A neutral vacancy on the oxygen sublattice in stishovite (SiO2) (P42/mnm) (periodic cell with 24 atoms) was studied in LDA, where its average nearest-neighbor outward relaxation at the defect site equals -0.052 Å and its greatest distance moved by any host atom equals 0.078 Å.
The (110) surface of TiO2(B) (C2/m) (10.7 Å film) was studied in PBEsol, where its surface energy σ equals 0.69 J/m^2. Experimentally, TiO2 (rutile, P42/mnm) has a mean surface energy of 2.2 J/m² (calorimetry).
Within PBE, CrSe(11-20) (P63/mmc) (3.7 Å thick) (remark: not the ground state) is found to have a total magnetic moment per atom of 1.66 μB per atom.
Within r2SCAN, a neutral vacancy on the nitrogen sublattice (next to 6 Ti) in Ti2VCN2 (P3m1) (supercell size: 24 atoms, reference: pure elements) (remark: doubtful: it includes the strain energy of another functional's geometry) is found to have a formation enthalpy of 3.05 eV.